The H–vacancy complex in cubic Au (gold) (Fm-3m) (H adjacent to 3 Au) was studied in DFT (r2SCAN), where its Bader charge of H equals -0.01 e and its Bader volume of H equals 4.0 Å³. Within DFT (r2SCAN), an O atom (bonded to 1 In and 3 Zn; 3.60 Å from the defect) at an O vacancy holding one H (charge +1; as H on metal; the missing O was bonded to 2 In and 1 Ga; nearest metals In at 2.1 Å, In at 2.1 Å, Ga at 2.8 Å, Zn at 3.7 Å and Ga at 3.9 Å) in amorphous mixed oxide of indium, gallium and zinc in the atomic proportions 2:1:1 (remark: not checked against measurements; a learned potential made the glass; includes a lasting rearrangement of the glass; without the cell's charged background, about 0.2 eV higher per unit of positive charge; with the core hole its sign may differ) is found to have an initial-state O 1s binding-energy shift (relative to its element's mean in the defect-free film) of -0.01 eV and an initial-state O 1s binding-energy shift (relative to the same atom without the defect) of 0.03 eV. Within r2SCAN+rVV10//PBE0-D3(BJ), the gas-phase reaction CH3N(CH3)CHCHN(CH3)CH3 → CH3N(CH3)CCH + HN(CH3)2 (remark: not checked against measurements) is found to have a reaction enthalpy at 298 K of 172.9 kJ/mol. Nb on a lattice site in diamond cubic elemental silicon (Fd-3m) (lowest formation energy configuration for each q) was studied in DFT (r2SCAN), where its transition level above valence band (+1/0) equals 0.20 eV, its pressure coefficient of the transition level's height above the valence band (+1/0) equals 58 meV/GPa and its pressure coefficient of the transition level's depth below the conduction band (+1/0) equals -75 meV/GPa. When Si (Fd-3m) is measured, the defect level below the conduction band is 0.62 eV (for Nb, donor, Nb implanted, junction space-charge techniques). the gas-phase reaction MoO → Mo + O was studied in a collision-limit estimate on ωB97M(2)//PBE0-D3(BJ) (remark: not checked against measurements), where its log10 of an upper bound on the high-pressure rate constant in s⁻¹ (200 °C) equals -43.8, its log10 of an upper bound on the high-pressure rate constant in s⁻¹ (300 °C) equals -33.5 and its log10 of an upper bound on the high-pressure rate constant in s⁻¹ (400 °C) equals -26.3. Within DFT-LDA, aluminum-doped ZrO2, antipolar orthorhombic phase (Pbca), 6.25% of cation sites doped, 1.56% of oxygen sites vacant as compensation (polar-phase (111) in-plane lattice, ε_∥ = +1%, this phase in its lowest-energy epitaxial orientation, single quasirandom Zr30Al2O63 supercell) (remark: not checked against measurements) is found to have a shortest edge of the pseudocubic cell of 5.019 Å, a middle edge of the pseudocubic cell of 5.042 Å and a longest edge of the pseudocubic cell of 5.203 Å. The reaction F* + H* → HF(g) (recombinative desorption) at an atom of a step's edge and the lower terrace's nearest (Si-F and C-H) on otherwise H-covered 4H-SiC(000-1) with bilayer steps (2.62 nm² cell) was studied in HSE06-D3(BJ)//r2SCAN+rVV10 with a ωB97M-V cluster correction (remark: not checked against measurements; a state with two lone dangling bonds may have a lower, spin-polarized form), where its reaction energy (to the adsorbed products, before desorption) equals 4.79 eV. the oxidation of the Si–Si bond in the silicon cluster model SiHF2-SiH3 by HO2⁻ in aqueous solution (3 further explicit waters, etchant at 1 mol/L, a second alternative to the lowest path found, multistep oxidation) was studied in LC-ωPBE-D3(BJ)/SMD//B3LYP-D4 (remark: this method missed its lab check; rough, as a constrained structure stands in for a saddle), where its Gibbs energy barrier at 25 °C (largest rise from the reactants or any minimum reached first) equals 75.0 kJ/mol. hexagonal ZnO (zinc(II) oxide) (P63mc) (wurtzite phase, under pure shear stress on the (11-20) plane in the [0001] direction) was studied in DFT (PBEsol) (remark: not checked against measurements; in r2SCAN an instability sets in before the peak), where its engineering shear strain at the peak stress equals 30.3 %. Within r2SCAN+rVV10, a gain peak (mostly the antisymmetric C-H stretch of CH3 bonded to Si; the lower in wavenumber of 2 such) in the infrared difference spectrum (after less before, reacting groups only, field normal to the surface, 20 cm-1 line width) of the step O-H* + SiMe3Cl → O-SiMe2Cl* + CH4 on α-cristobalite SiO2(101) surface with 4.9 single silanol groups per nm² (slab model with a cell area of 1.6 nm²) (remark: such values missed their lab check in r2SCAN+rVV10; the product may have lower forms) is found to have a harmonic wavenumber of 3099 cm-1. An S atom (bonded to 3 O and C) of intact adsorbed MeSO3H on pristine ruthenium (0001) substrate (adsorption density 0.99 nm⁻²) was studied in r2SCAN on r2SCAN+rVV10 geometries (remark: at best metastable, as a reacted form is lower), where its Bader charge of S (ground state) equals 3.12 e, its Bader charge of S (with the core hole, counting its charge) equals 2.18 e and its adsorbate's gain of Bader electrons with the core hole (which overstates the charge transfer) equals 0.56. Within ωB97X-D3(BJ), gaseous Ru(CO)4(NH3)⁺ (doublet, cation of: amminetetracarbonylruthenium) is found to have a shortest Ru-C distance (center to ligand) of 1.928 Å, a longest Ru-C distance (center to ligand) of 1.989 Å, a Ru-N distance of 2.192 Å, a smallest C-Ru-C angle of 89 degrees, a largest C-Ru-C angle of 168 degrees and a smallest C-Ru-N angle of 89 degrees. Within DFT (r2SCAN), interstitial H in amorphous In-Ga-Zn-O with an In:Ga:Zn atomic ratio of 1:2:1 (q = +1, hydroxyl with O–Ga = 1.94 Å and O–In = 2.13 Å, next O at 1.76 Å from H) (remark: a learned potential made the glass; this method's wavenumbers just missed their lab check) is found to have a harmonic O-H stretch wavenumber of 3460 cm-1, a O-H bond length of 0.977 Å and a Bader charge of H of 0.60 e. Within rev-vdW-DF2, one carbon atom incorporated on the molybdenum sublattice of Mo3Si at 0.6 Å below the silicon-terminated (110) face (structural relaxation displaces carbon from the site) (remark: this method missed its lab check on pure metals) is found to have a substitution energy (C taken from gaseous CH4 minus 2 H2, Mo returned to solid Mo) of 3.86 eV and a segregation energy (from the like site 4.1 Å deep, negative if this site is favored) of -0.18 eV. Within LAK on r2SCAN geometries, Si-site-doped SiGe (F-43m) with 3.7×10²⁰ B atoms per cm³ (1.56% of that sublattice) (ordered alloy supercell, periodic charge-neutral doping, pristine r2SCAN lattice constants, SOC not included) (remark: the same calculation in HSE06 missed its lab check) is found to have an optical effective mass (undoped host with as many holes in rigid bands) of 0.314 m_e and a unscreened plasma energy (undoped host with as many holes in rigid bands) of 1.27 eV. Within LAK on r2SCAN geometries, Si3Ge (P-4m2) with As on 1.56% of the Ge sites (1.9×10²⁰ cm⁻³) (ordered alloy, periodic array of neutral dopants, at the undoped r2SCAN lattice, no spin-orbit coupling) (remark: the same calculation in HSE06 missed its lab check) is found to have a calculated change in the band gap on doping (between the host-like band edges) of -0.035 eV. Within HSE06+D3(BJ)//r2SCAN+rVV10, Ti_2 supported on single-layer h-BN (best structure from the search, no reaction with the substrate) (remark: the same calculation in r2SCAN+rVV10 missed its lab check) is found to have a binding energy per atom against isolated adatoms (positive if bound) of 0.50 eV, an energy to detach one atom as an isolated adatom of 0.99 eV and a binding energy per atom against free atoms (positive if bound) of 1.16 eV. W-substitutional Ru in freestanding ML 2H-WSe2 was studied in rev-vdW-DF2 (remark: a lower bound, as the guest's own compounds aren't counted; not checked against measurements), where its formation energy when neutral (W-rich, with Ru from hcp Ru) equals 1.98 eV and its formation energy when neutral (Se-rich, with Ru from hcp Ru) equals 0.50 eV. Within rev-vdW-DF2, the dissociation of adsorbed Al(CH3)F into adsorbed Al(CH3) and F on the Al/Ir-terminated IrAl(110) surface (remark: this method missed its lab check) is found to have an activation barrier from the adsorbed reactant of 0.89 eV. Within ωB97M-V without VV10//ωB97X-D3(BJ), gaseous MoCl5(OMe2) (name: pentachloro(dimethyl ether)molybdenum) is found to have a dipole moment of 4.74 D. Within r2SCAN+rVV10, a C atom (bonded to N) of gaseous methyl isocyanide (CNMe) (free molecule) is found to have a bond length C-N of 1.17 Å. An In atom (bonded to 6 O at 2.11 to 2.34 Å) in indium zinc oxide (amorphous, 2 In per 1 Zn) (pristine, quenched model 1) was studied in r2SCAN with semicore states (remark: such values missed their lab check, which had only other elements; a learned potential made the glass), where its quadrupole coupling C_Q of ¹¹⁵In equals 210 MHz. Within ωB97M-V//ωB97X-D3(BJ), the gas-phase dissociation MoCp(allyl)(CO)2⁺ → MoCp(allyl)(CO)⁺ + CO (remark: not checked against measurements; far from the other functionals) is found to have a dissociation energy at 0 K of 1.46 eV. Within rev-vdW-DF2//r2SCAN+rVV10, the etch step *WF + *F → WF2(g) (the W is an adatom, and takes F from the terrace) on W(110) with 3.5 F per nm² on its terrace (1.13 nm² cell) (remark: not checked against measurements) is found to have a reaction energy (to the adsorbed products, before desorption) of -0.21 eV and a reaction energy (to the adsorbed product in its lowest form found) of -0.32 eV. Within HSE06 on r2SCAN geometries, an O atom (bonded to 1 In and 2 Ga; 2.37 Å from the defect) at an O vacancy (charge +2; the missing O was bonded to 1 In and 3 Ga; nearest metals In at 2.0 Å, Ga at 2.2 Å, Ga at 2.4 Å, Ga at 2.8 Å and Ga at 3.3 Å) in amorphous In-Ga oxide (In:Ga = 1:5) (remark: such values missed their lab check; a learned potential made the glass; includes a lasting rearrangement of the glass) is found to have a quadrupole coupling C_Q of ¹⁷O of 5.79 MHz. An In atom (neighbours O at 2.04, 2.05, 2.06 and 2.20 Å; nearest metal In at 3.05 Å; 2.26 Å from the defect) at an O vacancy (charge +1; the missing O was bonded to 4 In; nearest metals In at 2.1 Å, In at 2.3 Å, In at 2.4 Å, In at 2.4 Å and Zn at 3.3 Å) in amorphous In-Zn oxide (In:Zn = 1:1) was studied in LAK on r2SCAN geometries (remark: not checked against measurements; a learned potential made the glass; it may ionize in a larger cell; the isotropic part lacks core polarization; this form is never the stable one in HSE06), where its isotropic ¹¹⁵In hyperfine coupling equals 526 MHz, its principal ¹¹⁵In hyperfine value (smallest in size) equals 499 MHz, its principal ¹¹⁵In hyperfine value (middle in size) equals 501 MHz and its principal ¹¹⁵In hyperfine value (largest in size) equals 576 MHz. Within LAK ΔSCF on r2SCAN geometries, a Ga atom (with a share of the trapped electrons; neighbours O at 1.90, 1.90 and 1.91 Å; nearest metal Ga at 2.46 Å; 1.57 Å from the defect) at an O vacancy (charge 0; the missing O was bonded to 1 In and 2 Ga; nearest metals Ga at 1.3 Å, Ga at 1.6 Å, In at 2.2 Å, In at 3.4 Å and Ga at 3.4 Å) in amorphous mixed oxide of indium, gallium and zinc in the atomic proportions 1:4:1 (remark: not checked against measurements; a learned potential made the glass) is found to have a core-level Ga 2p binding-energy shift (relative to its element's mean in the defect-free film) of -0.27 eV. SiCl(CH3)2* dissociation to Si(CH3)2* + Cl* at the (110) surface of molybdenum was studied in harmonic transition-state theory on rev-vdW-DF2 (remark: this method missed its lab check on barriers; no saddle was found on the path; a reactant or product has no intact minimum), where its log10 of the backward rate constant in s⁻¹ (300 °C, per site at unit coverages) equals 6.2. C on O's site in a stack of amorphous SiO2 between TaN(001) electrodes with 4.0 more O per nm² (2.3 Å from the electrode's outer plane at interface 1, at a site bonded to 1 Si + 1 Ta, 8.0×10¹³ per cm²) was studied in hybrid DFT (HSE06) (remark: one site in one model), where its number of Bader electrons that the electrode gains from the defect equals -0.23 and its Bader charge of the C atom equals -1.70 e. Within PBEsol on r2SCAN geometries, the model's only W atom bonded to six W and two O in the electrode in a stack of monoclinic HfO2(010) between W(110) electrodes (remark: atoms' shifts narrowly missed their lab check; one small model of the interface) is found to have an initial-state W 4f binding-energy shift (relative to the mean line inside the electrode) of 0.63 eV. Within hybrid DFT (HSE06), the vacancy-Ti pair (Vac_N–Ti_Si) in β-trisilicon tetranitride (charge -2, spin 1/2, on the N site with 3 Si at a mean 1.74 Å, about Cs symmetry, nucleus: Si with 3 N at 1.78 to 1.81 Å, 2.57 Å from the atom with the most spin, mean of 2 alike) (remark: the isotropic part lacks core polarization) is found to have a principal ²⁹Si hyperfine value (smallest in size) of 71.2 MHz, a principal ²⁹Si hyperfine value (middle in size) of 75.5 MHz and a principal ²⁹Si hyperfine value (largest in size) of 79.5 MHz. the gas-phase dissociation Si(CH2tBu)F3 → SiF3 + CH2tBu was studied in B2GP-PLYP-D3(BJ)//ωB97X-D3(BJ) (remark: not checked against measurements), where its bond dissociation energy at 0 K equals 4.15 eV.